Simulation summary

Q: What does PBEsol give for a RbNa2AuO2(010) slab (space group Pnnm) (10.1 Å thick film)?
A: The ionization potential is 2.42 eV.